Q: What does r2SCAN on r2SCAN+rVV10 geometries give for a free-standing ZrO2 slab (parent phase: tetragonal P42/nmc, orientation: (101), cation layers: 6) (indexed on a 3.6 × 3.6 × 5.2 Å cell, bare, doped with 2 In for Zr and 1 O vacancy per 45 Å² cell, dopants in the outermost cation layer) (remark: the same calculation in r2SCAN+rVV10 missed its lab check; the doped film is only metastable with the dopants in the middle; includes a rearrangement of a face with the dopants in the middle)?
A: The segregation energy from the film's middle (negative if favorable) is -0.568 eV per In.